First-principles data

Formula; Case; Method; Remark; log10 of the ZPE-corrected reverse rate constant in s⁻¹ at 125 °C; log10 of the ZPE-corrected reverse rate constant in s⁻¹ at 400 °C
a Ge dangling bond (backed by three Si) near the interface of SiO2 on relaxed Si0.75Ge0.25(001); 0.5 Å into the Si0.75Ge0.25 from interface 2, total charge 0, reaction: Ge• + H2 → Ge-H + H; RPBE + transition-state theory with a kT/h prefactor; "one path at one site in one model; the released atom ends up bonded, not free; the same calculation in HSE06 missed its lab check"; 4.8; 8.4
O vacancy near an interface of the HfO2/SiO2/Si(001) stack; 0.8 Å into the amorphous SiO2 from interface 3, the second interface of SiO2 with HfO2, total charge +1, reaction: H in the O vacancy → the vacancy + H on a nearby anion; HISS + transition-state theory with a kT/h prefactor; "one path at one site in one model; the products have a lower arrangement; not checked against measurements"; 9.7; 11.2
Ga dangling bond (two As and one O neighbours) near the interface of Al2O3 on Ga-terminated GaAs(001); 0.5 Å into the GaAs from interface 2, the lower cation-terminated (001) face of GaAs against Al2O3, total charge 0, reaction: Ga• + H2O → Ga-OH + H; HSE06 + transition-state theory with a kT/h prefactor; "one path at one site in one model; the released atom ends up bonded, not free; the products have a lower arrangement; not checked against measurements"; 6.8; 9.5
oxygen vacancy near the a-Al2O3/a-InGaZnO4 interface; 2.4 Å into the amorphous InGaZnO4 from interface 1, total charge 0, reaction: the O vacancy + H2 → 2 H on its cations; RPBE + transition-state theory with a kT/h prefactor; "one path at one site in one model; the H2 is bound to the site; may include a change elsewhere in the stack; not checked against measurements"; -4.9; 2.6
an As dangling bond (backed by one Al, one Ga and one In) near the interface of Al2O3 on As-terminated In0.5Ga0.5As(001); 1.1 Å into the In0.5Ga0.5As from interface 1, the upper As-terminated (001) face of In0.5Ga0.5As against Al2O3, total charge 0, reaction: among the atoms of As• + HF, a step that breaks F-H and forms As-H; HISS + transition-state theory with a kT/h prefactor; "one path at one site in one model; a more direct path may be much lower; not checked against measurements"; 2.6; 7.0
near-interfacial nitrogen vacancy in the Al2O3/GaN(0001) system; 4.1 Å into the GaN from interface 1, the Ga face, (0001), of GaN against Al2O3, total charge +2, reaction: H in the N vacancy → the vacancy + H on a nearby anion; r2SCAN + transition-state theory with a kT/h prefactor; "one path at one site in one model; the products have a lower arrangement; not checked against measurements"; 3.3; 7.5
near-interface Si dangling-bond defect backed by one N and two C at nitrided SiO2 on 4H-SiC(11-20); 0.6 Å into the 4H-SiC from interface 1, total charge 0, reaction: Si-H → bare Si + H on a nearby anion; HISS + transition-state theory with a kT/h prefactor; "one path at one site in one model; the products have a lower arrangement; the same calculation in HSE06 missed its lab check"; 3.9; 7.8
oxygen vacancy near the a-HfO2/a-InGaZnO4 interface; 5.6 Å into the amorphous HfO2 from interface 2, total charge +2, reaction: H in the O vacancy + H on a nearby anion → the vacancy + H2; r2SCAN + transition-state theory with a kT/h prefactor; "one path at one site in one model; the H2 is bound to the site; an end point may not be fully relaxed; may include a change elsewhere in the stack; the path dips below its end; not checked against measurements"; 2.5; 7.0
Si dangling-bond defect of the Si_2O≡Si type near the interface of HfO2 on Si(001); 0.4 Å into the Si from interface 1, the upper (001) face of Si against HfO2, total charge 0, reaction: Si• + HF → Si-F + H; HISS + transition-state theory with a kT/h prefactor; "one path at one site in one model; the released atom ends up bonded, not free; an end point may not be fully relaxed; more than one step, with one saddle converged; not checked against measurements"; -4.0; 3.2
GeO2/Ge(001) interface with a nearby oxygen vacancy; 0.6 Å into the amorphous GeO2 from interface 1, total charge +1, reaction: among the atoms of Ge-H-Ge, a step that breaks Ge-H and forms Ge-Ge and O-H; HSE06 + transition-state theory with a kT/h prefactor; "one path at one site in one model; a more direct path may be much lower; an end point may not be fully relaxed; may include a change elsewhere in the stack; more than one step, with one saddle converged; the path dips below its end; the products have a lower arrangement; not checked against measurements"; 1.1; 6.2
oxygen vacancy near the a-Al2O3/a-In3GaZn2O8 interface; 1.4 Å into the amorphous Al2O3 from interface 2, total charge +2, reaction: H in the O vacancy + H on a nearby anion → the vacancy + H2; HISS + transition-state theory with a kT/h prefactor; "one path at one site in one model; the products have a lower arrangement; not checked against measurements"; 6.0; 9.1
an O vacancy near the interface of amorphous HfO2 on amorphous In3GaZn2O8; 1.4 Å into the amorphous HfO2 from interface 2, total charge +2, reaction: H in the O vacancy + H on a nearby anion → the vacancy + H2; r2SCAN + transition-state theory with a kT/h prefactor; "one path at one site in one model; the H2 is bound to the site; an end point may not be fully relaxed; may include a change elsewhere in the stack; not checked against measurements"; 8.7; 10.6
O vacancy near the interface of nitrided SiO2 on Si(001); 0.2 Å into the amorphous SiO2 from interface 1, total charge 0, reaction: Si-Si + H2 → Si-H + H-Si; HISS + transition-state theory with a kT/h prefactor; "one path at one site in one model; an end point may not be fully relaxed; more than one step, with one saddle converged; not checked against measurements"; -11.8; -1.5
oxygen vacancy near the a-Al2O3/a-InGaZn4O7 interface; 1.9 Å into the amorphous Al2O3 from interface 1, total charge +2, reaction: H in the O vacancy + H on a nearby anion → the vacancy + H2; HISS + transition-state theory with a kT/h prefactor; "one path at one site in one model; not checked against measurements"; 5.9; 9.0
Si dangling bond back-bonded to two N and one O near the Si4O5N2/Si(001) interface; 4.1 Å into the amorphous Si4O5N2 from interface 1, total charge 0, reaction: Si-Cl + H2O → Si-OH + HCl; RPBE + transition-state theory with a kT/h prefactor; "one path at one site in one model; an end point may not be fully relaxed; not checked against measurements"; 1.6; 6.4
an N dangling bond (backed by two Si) near the interface of Si3N4 on Si(001); 0.1 Å into the Si from interface 2, total charge +1, reaction: N-H → bare N + H in a nearby bond; r2SCAN + transition-state theory with a kT/h prefactor; "one path at one site in one model; the products have a lower arrangement; a carrier stays in the bands, so the reacting atoms have another charge; not checked against measurements"; 8.8; 10.7
an In dangling bond (backed by two P and one O) near the interface of Al2O3 on In-terminated InP(001); 0.4 Å into the InP from interface 2, the lower cation-terminated (001) face of InP against Al2O3, total charge 0, reaction: In-H → bare In + H in a nearby bond; HISS + transition-state theory with a kT/h prefactor; "one path at one site in one model; the bonds that change differ from those named; the products have a lower arrangement; not checked against measurements"; 3.3; 7.5
oxygen vacancy (V_O) in the vicinity of the β-Ga2O3(-201)/amorphous Al2O3 interface; 1.1 Å into the β-Ga2O3 from interface 1, total charge +1, reaction: H in the O vacancy → the vacancy + H on a nearby anion; r2SCAN + transition-state theory with a kT/h prefactor; "one path at one site in one model; the products have a lower arrangement; not checked against measurements"; 10.9; 12.0
near-interfacial V_O in model 2 of an amorphous SiO2/InGaZnO4 bilayer, both layers amorphous; 3.2 Å into the amorphous InGaZnO4 from interface 1, total charge +2, reaction: H in the O vacancy + H on a nearby anion → the vacancy + H2; r2SCAN + transition-state theory with a kT/h prefactor; "one path at one site in one model; the products have a lower arrangement; the end differs between HSE06 and r2SCAN; not checked against measurements"; 10.5; 11.7
V_O near the interface of HfO2/SiO2 on Si0.75Ge0.25(001) pseudomorphically strained to Si; 2.6 Å into the amorphous SiO2 from interface 1, the upper (001) face of Si0.75Ge0.25 against SiO2, total charge 0, reaction: among the atoms of Si-Si + H2, a step that breaks H-H and forms Hf-O, Si-H and Si-H; HISS + transition-state theory with a kT/h prefactor; "one path at one site in one model; a more direct path may be much lower; not checked against measurements"; -39.5; -17.9
oxygen vacancy near the a-HfO2/a-SiO2 interface; 2.7 Å into the amorphous HfO2 from interface 1, total charge 0, reaction: the O vacancy + H2 → 2 H on its cations; r2SCAN+rVV10 + transition-state theory with a kT/h prefactor; "one path at one site in one model; not checked against measurements"; -19.9; -6.3
oxygen vacancy near the a-Al2O3/a-InGa3Zn2O8 interface; 0.8 Å into the amorphous InGa3Zn2O8 from interface 2, total charge 0, reaction: the O vacancy + H2 → 2 H on its cations; r2SCAN+rVV10 + transition-state theory with a kT/h prefactor; "one path at one site in one model; not checked against measurements"; -3.8; 3.3
O vacancy near the interface of SiO2 on relaxed Si0.25Ge0.75(001); 0.1 Å into the Si0.25Ge0.75 from interface 1, total charge 0, reaction: Si-Si + H2 → Si-H + H-Si; HSE06 + transition-state theory with a kT/h prefactor; "one path at one site in one model; not checked against measurements"; -7.7; 1.0
Ga dangling bond (two Sb and one O neighbours) near the interface of Al2O3 on Ga-terminated GaSb(001); 0.2 Å into the GaSb from interface 1, the upper cation-terminated (001) face of GaSb against Al2O3, total charge 0, reaction: Ga• + H2 → Ga-H + H; RPBE + transition-state theory with a kT/h prefactor; "one path at one site in one model; the released atom ends up bonded, not free; the products have a lower arrangement; not checked against measurements"; 7.5; 9.9